| crystal | case | method | remark | result |
|---|---|---|---|---|
| CsCl-type RuAl(110)/7.9 Si atoms per nm²/CsCl-type RuAl(110) junction | stack given from the bottom upwards, close-packed rows aligned | r2SCAN | an idealized interface | mean Bader charge of the interlayer's Si atoms 0.55 e; shortest Si-Al distance 2.58 Å; shortest Si-Ru distance 2.39 Å |
| the fcc Rh(111) / 12.4 Si atoms per nm² / fcc Rh(111) junction | listed from the bottom up, close-packed rows parallel, the two leads twinned | r2SCAN | an idealized interface; a lower structure may exist | mean Bader charge of the interlayer's Si atoms 1.18 e; shortest Si-Rh distance 2.29 Å |
| the hcp Ru(0001) / about 10 Å of melt-quenched W5Si3 / hcp Ru(0001) junction | the lowest in energy of 3 small samples, listed from the bottom up, close-packed rows parallel | r2SCAN | a learned potential made the glass | mean Bader charge of the interlayer's Si atoms -0.06 e; mean Bader charge of the interlayer's W atoms 0.22 e |
| the bcc W(110) / 7 Si atoms per nm² / bcc W(110) junction | listed from the bottom up, close-packed rows parallel | r2SCAN | an idealized interface; a lower structure may exist | mean Bader charge of the interlayer's Si atoms -0.39 e; shortest Si-W distance 2.59 Å |